DFT results

## PtNiCu2Al4 [Pmmm]
PBEsol results
volume: 13 Å³ per atom

## Al2AsSb [P-4m2], (001) plane strained biaxially by +1%
revPBE results
volume: 28 Å³ per atom

## CdZnSiO4 [Imma]
WC results
volume: 11 Å³ per atom

## Cu2CdSnO4 [C2/m], (001) plane strained biaxially by +1.5%
PBE results
volume: 15 Å³ per atom

## Na4BrCl3 [Pm-3m], (001) plane strained biaxially by +4.5%
r2SCAN+D3(BJ) results
volume: 24 Å³ per atom

## Zn4SSe2Te [P3m1], (0001) plane strained biaxially by +2.4%
PET-OMat-S (machine-learned potential) results
volume: 25 Å³ per atom

## Li2NbTaO6 [R3]
MACE-MPA-0+D3(BJ) (machine-learned potential) results
volume: 11 Å³ per atom

## TaNb3P4 [C2], (010) plane strained biaxially by +3%
PBEsol results
volume: 16 Å³ per atom